{"formula": "MgZn2S3", "sg": "Cmc21", "case": "(100) surface, 11.6 Å film", "xc": "HISS", "electron affinity [eV]": 3.0}
{"formula": "Co4NiSi10", "sg": "I4/mmm", "xc": "LDA", "electronic density of states near the Fermi level (within about 0.4 eV) [states/eV per atom]": 0.296}